Calculated properties

According to r2SCAN meta-GGA, a substrate-free layer, 1.17 nm thick, parallel to the (10-10) plane of Ru (No. 194) (10-layer slab, Ru-terminated on both sides with an as-cut outer interlayer spacing of 0.78 Å, ordered F adlayer on the top surface at 8.7 atoms/nm²) (remark: not checked against measurements; magnetic here, unlike the bulk, perhaps spuriously) has a fluorine adsorption energy ΔE_ads per adatom (referenced to ½ F2, negative if favorable, without zero-point correction) of -3.27 eV.